Computed values

compound	symmetry	system	functional	remark	result	measured
rhombohedral Pb5 S1 Se3 Te1	R3m	-	PET-OMat-S (machine-learned potential)	-	E_form -0.53 eV atom⁻¹	-
monoclinic Co2 V3	C2/c	-	DFT-r2SCAN	-	mean bond length between the V site and its 12 nearest neighbours 2.588 Å	-
γ′-U₂Mo	-	-	DFT-HSE06	-	E_form 0.10 eV atom⁻¹	-
monoclinic Nb1 Te3	P2₁/m	-	MACE-MPA-0 (machine-learned potential)	doubtful: it includes the strain energy of another functional's geometry	E_form -0.34 eV atom⁻¹	-
orthorhombic C₁₃H₉NSe	P2₁2₁2₁	at 4 GPa	DFT (LDA)	-	computed minimum direct energy gap 2.073 eV	-
MoW3Se7Te	P3m1	-	r2SCAN+D3(BJ)	-	effective mass of electrons 0.61 mₑ	-
tetragonal Au1 F6 Ta1	P4₂/mcm	-	SG4	-	E_form -2.33 eV atom⁻¹	-
orthorhombic Au1 Nb6 Pd3	Amm2	-	DFT-HSE06	-	computed bandgap energy 0.00 eV	-
cubic Fe1 Ru1 Sn1 Zr1	P4̄3m	-	DFT-r2SCAN	-	energy relative to the F4̄3m ordering -6.098 meV/atom	-
rhombohedral Ba1 O6 Sr1 Zr2	R3m	at 20 GPa	DFT-HSE06	doubtful: the cell's symmetry or starting geometry may have kept it from a lower structure	computed bandgap energy 5.05 eV	-
Sc2Ru3Co	R-3m	+2% uniaxial strain along [0001]	PBEsol+SOC	-	density of electronic states g(E) within roughly 0.2 eV on either side of the Fermi level 0.926 states/eV per atom; maximum local spin moment 0.448 Bohr magnetons; maximum on-site orbital magnetic moment (absolute value) 0.053 Bohr magnetons	-
monoclinic Ni2 Pd1 Si4 Zr1	Pm	-	SevenNet-l3i5 (machine-learned potential)	-	bulk modulus B 149 GPa	-
trigonal Hf2 S4 Se2 Sn1	P3m1	+0.75% biaxial strain in the (0001) plane	r2SCAN+D3(BJ)	-	volume 23.8 Å^3/atom	-
Rb2InBiCl6	Fm-3m	-	evGW0@r2SCAN	-	computed bandgap energy 2.53 eV	-
moganite (SiO₂)	-	+3% uniaxial strain along [100]	GLLB-SC	-	effective mass of electrons 0.55 mₑ	SiO2 (amorphous): electron mass 0.5 m_e (film, tunnelling effective mass, thermally grown thin oxide, Fowler-Nordheim tunnelling)
tetragonal Mn1 Nb5	P4/mmm	-	DFT-r2SCAN	-	cell length a 3.196 Å; c-axis lattice parameter 9.821 Å; mass density 8.597 g/cm3; average nearest-neighbor distance 2.760 Å	-
orthorhombic Ag1 Co3 Fe1	Cmcm	-	HISS	-	magnetic moment 1.77 Bohr magnetons per atom	-
monoclinic Co6 Pd1 Pt1 Zr8	P2/m	-	SevenNet-l3i5 (machine-learned potential)	doubtful: it relaxed to a cell whose proportions differ from the given one's by over 8%	polycrystalline shear modulus in the Voigt-Reuss-Hill approximation 26.63 GPa; isotropic Young's modulus in the Voigt–Reuss–Hill (VRH) scheme 75.37 GPa; Poisson's ratio (Voigt–Reuss–Hill average) 0.415; longitudinal wave velocity of the polycrystalline aggregate 4.654 km/s; speed of sound (shear waves, polycrystal) 1.776 km/s; Debye temperature ΘD from the average sound velocity 233.2 K	-
monoclinic O5 Ta2	C2/m	+2.4% uniaxial strain along [001]	DFT-HSE06	doubtful	hole conductivity effective mass (directional harmonic mean) 1.265 mₑ	-
tetragonal Cu1 Fe1 Hf2	P4/mmm	-	DFT-r2SCAN	-	density of electronic states g(E) within roughly 0.2 eV on either side of the Fermi level 0.607 states/eV per atom; Fermi velocity averaged over the Fermi surface 3.592 10⁵ m/s; polycrystalline shear modulus in the Voigt-Reuss-Hill approximation 65.16 GPa; isotropic Young's modulus in the Voigt–Reuss–Hill (VRH) scheme 171.9 GPa; elastic stiffness coefficient c11 260.0 GPa; elastic stiffness coefficient c12 100.5 GPa	-
Bi2Sb4O8BrCl	I4/mmm	-	SevenNet-l3i5 (machine-learned potential)	-	E_form -1.22 eV atom⁻¹	-
monoclinic Br3 C1 F3 Ge1	C2/m	-	DFT (LDA)	-	E_form -1.33 eV atom⁻¹	-
Li3N	P6/mmm	-2% biaxial strain in the (0001) plane	DFT-HSE06	-	computed bandgap energy 2.06 eV	unstrained Li3N (P6/mmm): band gap 2.2 eV (300 K)
trigonal Co1 Fe1 In1	P3m1	-	DFT-r2SCAN	-	computed bandgap energy 0.00 eV	-